HSE predicts that Y₂InCu₃O₆ in C2/m (P = 8 GPa) has a calculated band-gap energy of 3.44 eV.